At the G0W0@ωB97X-D3(BJ)//ωB97X-D3(BJ) level, gaseous Mo(C2H4)(CO)4 (name: tetracarbonyl(ethylene)molybdenum) (remark: not checked against measurements) shows a binding energy of occupied level 13 (counted from the highest, with levels of like energy grouped) of 18.0 eV, a binding energy of occupied level 14 (counted from the highest, with levels of like energy grouped) of 18.6 eV, a binding energy of occupied level 15 (counted from the highest, with levels of like energy grouped) of 18.9 eV, a binding energy of occupied level 16 (counted from the highest, with levels of like energy grouped) of 20.0 eV, a binding energy of occupied level 17 (counted from the highest, with levels of like energy grouped) of 24.8 eV and a binding energy of occupied level 18 (counted from the highest, with levels of like energy grouped) of 33.5 eV.
At the rev-vdW-DF2 level, Ir(acac)3* → Ir(acac)2* + acac* on H-precovered Ir(211) (5.5 H/nm²) (1.82 nm² cell, acac: acetylacetonate) (remark: this method missed its lab check on clean surfaces' barriers; DFT didn't follow the whole path; the clean surface's value is doubtful; it binds differently on the clean surface) shows an energy of the transition state less that on the clean surface, both relative to the gas of 1.27 eV.